First-principles data

When Mg12InGa6 (space group R-3) is calculated with r2SCAN, the average net Bader charge per Mg atom is 1.34 e, the average net Bader charge per In atom is -3.55 e and the average net Bader charge per Ga atom is -2.08 e.
When AgIn4Sn (space group Fddd) is calculated with r2SCAN, the average net Bader charge per Ag atom is -0.27 e, the average net Bader charge per In atom is 0.10 e and the average net Bader charge per Sn atom is -0.11 e.
When TiWMn2 (space group P4/mmm) is calculated with r2SCAN, the average net Bader charge per Ti atom is 1.26 e, the average net Bader charge per W atom is 0.02 e and the average net Bader charge per Mn atom is -0.64 e.
When Lu2(CN2)3 (space group R32, No. 155) is calculated with r2SCAN, the average net Bader charge per Lu atom is 2.19 e, the average net Bader charge per C atom is 1.84 e and the average net Bader charge per N atom is -1.65 e.
When Sr2PmPaS6 (space group P2_1/c, No. 14) is calculated with r2SCAN+rVV10, the average net Bader charge per Sr atom is 1.57 e, the average net Bader charge per Pm atom is 1.96 e, the average net Bader charge per Pa atom is 2.37 e and the average net Bader charge per S atom is -1.24 e.
When CaGa2Al2 (space group P4/nmm) is calculated with r2SCAN, the average net Bader charge per Ca atom is 1.39 e, the average net Bader charge per Ga atom is -1.78 e and the average net Bader charge per Al atom is 1.09 e.
We ran r2SCAN on Mg7In4 (space group P-6m2, No. 187) and found that its average net Bader charge per Mg atom is 1.41 e and its average net Bader charge per In atom is -2.47 e.
When SrMgGe (space group P4/nmm, No. 129) is calculated with r2SCAN, the average net Bader charge per Sr atom is 1.32 e, the average net Bader charge per Mg atom is 1.48 e and the average net Bader charge per Ge atom is -2.80 e.
We ran r2SCAN on Cu2AgIn (space group Fm-3m) and found that its average net Bader charge per Cu atom is -0.05 e, its average net Bader charge per Ag atom is -0.24 e and its average net Bader charge per In atom is 0.34 e.
When Rb4AgPu3O12 (space group I4/m, No. 87) is calculated with r2SCAN+U, the average net Bader charge per Rb atom is 0.86 e, the average net Bader charge per Ag atom is 0.79 e, the average net Bader charge per Pu atom is 2.70 e and the average net Bader charge per O atom is -1.03 e.
We ran r2SCAN on Li2AuSn (space group F-43m, No. 216) and found that its average net Bader charge per Li atom is 0.86 e, its average net Bader charge per Au atom is -1.47 e and its average net Bader charge per Sn atom is -0.25 e.
We ran r2SCAN+rVV10 on C11H11BrN2O2S (space group P-1, No. 2) and found that its average net Bader charge per C atom is 0.29 e, its average net Bader charge per H atom is 0.13 e, its average net Bader charge per O atom is -1.16 e, its average net Bader charge per N atom is -1.30 e, its average net Bader charge per S atom is 0.25 e and its average net Bader charge per Br atom is -0.03 e.
When VFe2Pd (space group P4/mmm, No. 123) is calculated with r2SCAN, the average net Bader charge per V atom is 0.97 e, the average net Bader charge per Fe atom is 0.04 e and the average net Bader charge per Pd atom is -1.04 e.
We ran r2SCAN+rVV10 on K3AuBi2 (space group C2/c, No. 15) and found that its average net Bader charge per K atom is 0.75 e, its average net Bader charge per Au atom is -0.80 e and its average net Bader charge per Bi atom is -0.73 e.
When Hf4V2Ga3C3 (space group C2/c, No. 15) is calculated with r2SCAN, the average net Bader charge per Hf atom is 1.68 e, the average net Bader charge per V atom is 1.22 e, the average net Bader charge per Ga atom is -0.96 e and the average net Bader charge per C atom is -2.09 e.
When LaCoNi4 (space group Cmmm) is calculated with r2SCAN, the average net Bader charge per La atom is 1.44 e, the average net Bader charge per Co atom is -0.07 e and the average net Bader charge per Ni atom is -0.34 e.
We ran r2SCAN on La13Mg3 (space group Amm2) and found that its average net Bader charge per La atom is 0.15 e and its average net Bader charge per Mg atom is -0.65 e.
When Ba3Zn4Sn2 (space group C2/m, No. 12) is calculated with r2SCAN, the average net Bader charge per Ba atom is 1.25 e, the average net Bader charge per Zn atom is -0.39 e and the average net Bader charge per Sn atom is -1.10 e.
When V5Ru6Rh (space group Immm, No. 71) is calculated with r2SCAN, the average net Bader charge per V atom is 1.15 e, the average net Bader charge per Ru atom is -0.86 e and the average net Bader charge per Rh atom is -0.57 e.
When CuScF5 (space group C2/c, No. 15) is calculated with r2SCAN+U, the average net Bader charge per Cu atom is 1.48 e, the average net Bader charge per Sc atom is 2.27 e and the average net Bader charge per F atom is -0.75 e.
When CaAg3 (space group P6_3/mmc, No. 194) is calculated with r2SCAN, the average net Bader charge per Ca atom is 1.40 e and the average net Bader charge per Ag atom is -0.47 e.
When Ba6Ag5Sn (space group Immm) is calculated with r2SCAN, the average net Bader charge per Ba atom is 1.15 e, the average net Bader charge per Ag atom is -1.06 e and the average net Bader charge per Sn atom is -1.62 e.
When Ag2CdSiTe3S (space group Cm, No. 8) is calculated with r2SCAN+rVV10, the average net Bader charge per Ag atom is 0.22 e, the average net Bader charge per Cd atom is 0.69 e, the average net Bader charge per Si atom is 1.37 e, the average net Bader charge per Te atom is -0.46 e and the average net Bader charge per S atom is -1.11 e.
We ran r2SCAN on Cd3(BO3)(PO4) (space group Pna2_1, No. 33) and found that its average net Bader charge per Cd atom is 1.39 e, its average net Bader charge per B atom is 2.41 e, its average net Bader charge per P atom is 3.86 e and its average net Bader charge per O atom is -1.49 e.
We ran r2SCAN+rVV10 on La5Al4Br4 (space group I4/mcm, No. 140) and found that its average net Bader charge per La atom is 1.33 e, its average net Bader charge per Al atom is -0.84 e and its average net Bader charge per Br atom is -0.82 e.
When Ba3Sr3AuZn2 (space group Imm2, No. 44) is calculated with r2SCAN, the average net Bader charge per Ba atom is 0.94 e, the average net Bader charge per Sr atom is 1.05 e, the average net Bader charge per Au atom is -2.41 e and the average net Bader charge per Zn atom is -1.77 e.
When GdBiO3 (space group Cm, No. 8) is calculated with r2SCAN, the average net Bader charge per Gd atom is 2.16 e, the average net Bader charge per Bi atom is 1.79 e and the average net Bader charge per O atom is -1.32 e.
When WO(AsO4) (space group C2/c) is calculated with r2SCAN+U, the average net Bader charge per W atom is 3.00 e, the average net Bader charge per As atom is 2.89 e and the average net Bader charge per O atom is -1.18 e.
When V3MoFe2 (space group Cmmm, No. 65) is calculated with r2SCAN, the average net Bader charge per V atom is 0.75 e, the average net Bader charge per Mo atom is -0.73 e and the average net Bader charge per Fe atom is -0.75 e.
We ran r2SCAN on K2TiF6 (space group P6_3mc, No. 186) and found that its average net Bader charge per K atom is 0.91 e, its average net Bader charge per Ti atom is 2.52 e and its average net Bader charge per F atom is -0.73 e.
We ran r2SCAN on Zn3TeO6 (space group C2/c, No. 15) and found that its average net Bader charge per Zn atom is 1.38 e, its average net Bader charge per Te atom is 3.45 e and its average net Bader charge per O atom is -1.26 e.
We ran r2SCAN on Na2Ag2PuSe4 (space group C2/m, No. 12) and found that its average net Bader charge per Na atom is 0.87 e, its average net Bader charge per Ag atom is 0.20 e, its average net Bader charge per Pu atom is 1.78 e and its average net Bader charge per Se atom is -0.98 e.